Simulation summary

When B20 MnSi (P213) is calculated with DFT-PBEsol, the lattice constant a is 4.472 Å, the density is 6.168 g/cm³ and the mean distance to the nearest neighbour is 2.260 Å. As measured, MnSi (P213) has a = 4.56 Å (B20, 298 K) and a density of 5.9 g/cm³ (288 K).